First-principles data

At the r2SCAN meta-GGA level, AlH6Ni (space group #148) shows a mean density of states in a window of roughly ±0.2 eV centred on EF of 0.154 states/eV per atom, an isotropic shear modulus μ (Hill approximation) of 36.99 GPa, an E_Hill of 79.74 GPa, a C11 of 72.51 GPa, a C12 of -13.48 GPa and a C13 of 19.40 GPa.
According to r²SCAN+D3(BJ), HfSe3Te3Zr2 (space group #156) (at 3 GPa) has a lattice parameter along the a axis of 3.783 Å, a c-axis length of 18.77 Å, a ρ of 7.001 g/cm3, an average nearest-neighbor distance of 2.752 Å, a shortest Hf nearest-neighbour distance of 2.666 Å and a longest Hf–neighbour distance in the first coordination sphere of 2.667 Å.
According to DFT-LDA, P3Sr (space group #12) (remark: doubtful: it includes the strain energy of another functional's geometry) has an enthalpy of formation of -0.69 eV/atom.
According to DFT (PBEsol), Rb2PdH2 (space group I4/mmm) has a mh* (harmonic average over directions) of 1.924 m_0, an isotropic shear modulus μ (Hill approximation) of 8.39 GPa, an E_Hill of 21.54 GPa, a C11 of 29.92 GPa and a C12 of 13.81 GPa.
According to DFT (PBEsol), LiPSn (space group #186) has an atomic volume of 19.7 A^3/atom.
At the PBEsol+SOC level, Co4Si (space group #87) shows a mean density of states in a window of roughly ±0.2 eV centred on EF of 1.323 states/eV per atom, a highest spin magnetic moment among all atomic sites of 1.178 μ_B and a maximum absolute local orbital moment of 0.058 μ_B.
According to optB88-vdW, Al2InN3 (space group #164) (-0.8% uniaxial strain along [11-20]) has a calculated minimum direct energy gap of 2.762 eV.
According to r²SCAN-L, Mo3S6Te2Ti (space group #156) (+3% biaxial strain in the (0001) plane) has a mean density of states in a window of roughly ±0.4 eV centred on EF of 0.241 states/eV per atom.
According to r²SCAN-L, AuLuY2Zn2 (space group #164) has a mean density of states in a window of roughly ±0.2 eV centred on EF of 0.689 states/eV per atom.
At the HSE06 hybrid DFT level, Au2BaSn (space group #166) shows a calculated energy gap of 0.00 eV.
According to PBEsol+DMFT, Br6RbV (space group #12) (on the lattice of RbVCl6) has a max. long-lived d moment (PM state) of 0.235 μ_B, a largest unscreened (instantaneous) d-shell local moment of 1.696 μ_B and a quasiparticle mass renormalization of 1.200.
At the PET-OMat-S (machine-learned potential) level, Cu4MgSc (space group #216) shows an enthalpy of formation of -0.23 eV/atom.